Calculated properties

formula  case  functional  remark  thermodynamically stable charge state with EF at the valence band maximum of amorphous Al2O3 [e]  stable charge q with the Fermi energy at the amorphous Al2O3 conduction-band edge [e]
oxygen vacancy with incorporated hydrogen near the interface between amorphous Al2O3 and the amorphous SiO2 beneath it  a-SiO2 side of interface 1, d = 1.7 Å  r2SCAN  one site in one model; shallow levels aren't counted; the passivant doesn't stay bonded at the defect  3  -1